crystal; symmetry; functional; remark; highest zone-center phonon [cm-1]
CaAl2Te4; P-42m, #111; PET-OMAD-S (machine-learned potential); without LO-TO splitting; 356
La4Sn2O; I4/mmm, #139; MACE-MPA-0 (machine-learned potential); without LO-TO splitting; 283
Ti5In4Ga; P4/mmm, #123; PET-OMat-S (machine-learned potential); without LO-TO splitting; 243
PtNi4Al5; P4/m, #83; SevenNet-l3i5 (machine-learned potential); without LO-TO splitting; 358